r2SCAN run on amorphous Ta57Si34Nb9 oxide (remark: a learned potential made the glass) finished: static dielectric constant = 12.7
r2SCAN run on amorphous zinc aluminum gallium magnesium oxide (Al/(Zn+Al+Ga+Mg) = 0.35, Ga/(Zn+Al+Ga+Mg) = 0.07, Mg/(Zn+Al+Ga+Mg) = 0.07) (remark: a learned potential made the glass) finished: static dielectric constant = 10.4
r2SCAN+rVV10 run on amorphous lead aluminum bismuth tellurium oxide (Pb/(Pb+Al+Bi+Te) = 0.26, Al/(Pb+Al+Bi+Te) = 0.17, Bi/(Pb+Al+Bi+Te) = 0.12) (remark: a learned potential made the glass) finished: mass density ρm = 6.333 g/cc, Young's modulus of elasticity = 38.5 GPa, ⟨CN_cation⟩ = 4.53, average distance between bonded atoms = 2.151 Å, ΔEf = -1.53 eV per atom
r2SCAN+rVV10 run on amorphous Hf-Ti-O (cation ratio Hf:Ti = 77:23) (remark: a learned potential made the glass) finished: mass density ρm = 8.390 g/cc, Young's modulus of elasticity = 147 GPa, ⟨CN_cation⟩ = 6.31, average distance between bonded atoms = 2.077 Å, ΔEf = -3.64 eV per atom
r2SCAN+rVV10 run on amorphous HfAlSiON (26.9 at.% Hf, 4.7 at.% Al, 4.3 at.% Si, 53.9 at.% O and 10.3 at.% N) (remark: a learned potential made the glass) finished: mass density ρm = 8.265 g/cc, Young's modulus of elasticity = 147 GPa, ⟨CN_cation⟩ = 5.74, average distance between bonded atoms = 2.044 Å, ΔEf = -3.22 eV per atom
r2SCAN with HSE06's shift run on amorphous aluminum niobium oxide (Nb/(Al+Nb) = 0.35) (remark: a learned potential made the glass) finished: calculated Tauc gap energy ET = 4.24 eV, refractive index at a wavelength of 633 nm = 1.937
r2SCAN with HSE06's shift run on amorphous Ge–Sb–Te–Se (7 at.% Ge, 54 at.% Sb, 25 at.% Te and 14 at.% Se) (remark: a learned potential made the glass; this method failed a lab check: Tauc gap, between like materials) finished: calculated Tauc gap energy ET = 0.435 eV
r2SCAN run on amorphous Ta68Si24La8 oxide (remark: a learned potential made the glass) finished: static dielectric constant = 15.7
r2SCAN with HSE06's shift run on amorphous Si70Zn30 oxide (remark: a learned potential made the glass) finished: calculated Tauc gap energy ET = 4.72 eV, refractive index at a wavelength of 633 nm = 1.556
r2SCAN+rVV10 run on amorphous silicon aluminum zinc oxide (Al/(Si+Al+Zn) = 0.25, Zn/(Si+Al+Zn) = 0.2) (remark: a learned potential made the glass) finished: mass density ρm = 2.809 g/cc, Young's modulus of elasticity = 80.8 GPa, ⟨CN_cation⟩ = 4.08, average distance between bonded atoms = 1.737 Å, ΔEf = -2.79 eV per atom
r2SCAN run on amorphous Ge–As–Sb–Te (24 at.% Ge, 10 at.% As, 8 at.% Sb and 58 at.% Te) (remark: a learned potential made the glass) finished: static dielectric constant = 27.9
r2SCAN with HSE06's shift run on amorphous Si46N40H14 at 2.864 g/cm³ (remark: a learned potential made the glass; this method failed a lab check: refractive index) finished: refractive index at a wavelength of 633 nm = 2.533